DFT results

Compound, Symmetry, Theory, Result
Mg₃MoN₄, "Pmn2₁, orthorhombic", r2SCAN, hydrostatic piezoelectric coefficient 3.7 pC/N; least principal strain coefficient in a field along the polar axis -6.1 pC/N; largest piezoelectric shear coefficient 17.0 pC/N; largest coupling of a shear thickness vibration 12.8 %
Li2CaSiO4, I-42m, r2SCAN, hydrostatic piezoelectric coefficient 0.0 pC/N; largest piezoelectric shear coefficient 25.3 pC/N; largest coupling of a shear thickness vibration 13.8 %
LaZrSbO6, P312, r2SCAN, hydrostatic piezoelectric coefficient 0.0 pC/N; largest piezoelectric shear coefficient 5.4 pC/N; largest coupling of a shear thickness vibration 0.7 %
AlSiCN, "Pmn2₁, orthorhombic", r2SCAN, hydrostatic piezoelectric coefficient 0.193 pC/N; least principal strain coefficient in a field along the polar axis -1.2 pC/N; largest piezoelectric shear coefficient 2.9 pC/N; largest coupling of a shear thickness vibration 1.7 %
MgSiAsP, "I2₁2₁2₁, orthorhombic", r2SCAN+rVV10, hydrostatic piezoelectric coefficient 0.0 pC/N; largest piezoelectric shear coefficient 7.3 pC/N; largest coupling of a shear thickness vibration 1.1 %; sensing figure of a clamped film 3.0 GV/m
ZnGaPS, "R3m, rhombohedral", r2SCAN, hydrostatic piezoelectric coefficient 0.4 pC/N; least principal strain coefficient in a field along the polar axis 0.03 pC/N; largest piezoelectric shear coefficient 0.8 pC/N; largest coupling of a shear thickness vibration 0.0 %
β-Li₃PO₄, -, r2SCAN, hydrostatic piezoelectric coefficient 0.2 pC/N; least principal strain coefficient in a field along the polar axis -3.34 pC/N; largest piezoelectric shear coefficient 8.2 pC/N; largest coupling of a shear thickness vibration 6.7 %
chalcopyrite Ga₀.₅Al₀.₅As, "I4̄2d, tetragonal", r2SCAN+rVV10, hydrostatic piezoelectric coefficient 0.0 pC/N; largest piezoelectric shear coefficient 2.1 pC/N; largest coupling of a shear thickness vibration 0.2 %